Crystal	Space group	Theory	Remark	r2SCAN final-state (FS) energy of H2 split into neighbouring adsorbates [eV]
(1 0 3)-oriented AuH2Pd2 surface	I4/mmm	r2SCAN	on (103), nearest to Au and Pd	0.25